Simulation summary

| formula | space group | system | method | result |
|---|---|---|---|---|
| triclinic GaAlTeSSe | P1, No. 1 | - | DFT-HSE06 | formation energy -0.74 eV/atom |
| trigonal NbWHfC$_{3}$ | P3m1, No. 156 | - | DFT-r2SCAN | lowest optical phonon at the zone centre (negative if imaginary) 87.48 cm⁻¹ |
| tetragonal BaSrTa$_{2}$O$_{6}$ | P4/mmm, No. 123 | +3.6% [001]/[110] shear strain | DFT-PBEsol | density of states within about 0.2 eV of the Fermi level 0.238 states/eV per atom; energy relative to the unstrained cell 3.089 meV/atom; shear stress 2.170 GPa |
| rock-salt BaO | Fm-3m | +1.6% uniaxial strain along [001] | DFT-PBEsol | volume 20.8 Å³/atom |